Simulation summary

- C–H bond cleavage in adsorbed cyclopentadiene to give adsorbed Cp and H on Co/Si-terminated CoSi(100): harmonic transition-state theory on rev-vdW-DF2 (remark: this method missed its lab check on barriers) log10 k<sub>fwd</sub> (s⁻¹) at 200 °C 7.9, log10 k<sub>fwd</sub> (s⁻¹) at 300 °C 9.0, log10 k<sub>fwd</sub> (s⁻¹) at 400 °C 9.7, log10 k<sub>b</sub> (s⁻¹ per site, unit coverages) at 300 °C 8.3, log10 of the probability of reaction per surface impingement from the gas at 300 °C 0.0
- C–N bond scission in CN* to give C* + N* on the Ru(0001) surface precovered with 3.9 CN/nm², 1.02 nm² cell: harmonic transition-state theory on optB88-vdW//rev-vdW-DF2 (remark: the same calculation in rev-vdW-DF2 missed its lab check on clean surfaces' barriers) log10 k<sub>fwd</sub> (s⁻¹) at 200 °C -4.3, log10 k<sub>fwd</sub> (s⁻¹) at 300 °C -1.4, log10 k<sub>fwd</sub> (s⁻¹) at 400 °C 0.6, log10 k<sub>b</sub> (s⁻¹ per site, unit coverages) at 300 °C -4.1
- the reaction SiHN(CH3)2* → N(CH3)2* + SiH* on Mo(110): harmonic transition-state theory on optB88-vdW//rev-vdW-DF2 (remark: the same calculation in rev-vdW-DF2 missed its lab check on barriers) log10 k<sub>fwd</sub> (s⁻¹) at 200 °C 7.9, log10 k<sub>fwd</sub> (s⁻¹) at 300 °C 8.6, log10 k<sub>fwd</sub> (s⁻¹) at 400 °C 9.1, log10 k<sub>b</sub> (s⁻¹ per site, unit coverages) at 300 °C 6.0
- the reaction MoO(NH3)(OH)* → MoO(H2O)(NH2)* on Mo/N-terminated β-Mo2N(001): harmonic transition-state theory on RPBE//rev-vdW-DF2 (remark: only an estimate, as no saddle converged) log10 k<sub>fwd</sub> (s⁻¹) at 200 °C -0.6, log10 k<sub>fwd</sub> (s⁻¹) at 300 °C 1.7, log10 k<sub>fwd</sub> (s⁻¹) at 400 °C 3.3, log10 k<sub>r</sub> (s⁻¹) for the reverse reaction at 300 °C 6.1